Task: estimate the DFT-r2SCAN result for a dilute B solute in V2TiC (space group Cmcm).
Answer: enthalpy of solution of B substituting for C -1.57 eV, heat of solution of boron on the carbon sublattice at the solubility limit 0.42 eV and ΔV per B-for-C substitution 2.9 Å^3

Task: estimate the DFT-r2SCAN result for a dilute B solute in V3SiC2 (space group P6_3/mmc).
Answer: enthalpy of solution of B substituting for C -0.14 eV, heat of solution of boron on the carbon sublattice at the solubility limit 0.74 eV and ΔV per B-for-C substitution 4.1 Å^3

Q: What does DFT-r2SCAN give for a dilute B solute in V8C7 (space group P4_332)?
A: The enthalpy of solution of B substituting for C is 0.32 eV, the heat of solution of boron on the carbon sublattice at the solubility limit is 0.94 eV and the ΔV per B-for-C substitution is 1.4 Å^3.

Q: What does DFT-r2SCAN give for a dilute B solute in TaV2C (space group Cmcm)?
A: The enthalpy of solution of B substituting for C is -1.79 eV, the heat of solution of boron on the carbon sublattice at the solubility limit is 0.09 eV and the ΔV per B-for-C substitution is 2.5 Å^3.

Q: What does DFT-r2SCAN give for a dilute B solute in AlHf4C2 (space group Cmcm)?
A: The enthalpy of solution of B substituting for C is -1.04 eV, the heat of solution of boron on the carbon sublattice at the solubility limit is 0.47 eV and the ΔV per B-for-C substitution is 3.9 Å^3.

Q: What does DFT-r2SCAN give for a dilute B solute in Al3Hf3C5 (space group P6_3/mmc)?
A: The enthalpy of solution of B substituting for C is -0.17 eV, the heat of solution of boron on the carbon sublattice at the solubility limit is 0.61 eV and the ΔV per B-for-C substitution is 3.3 Å^3.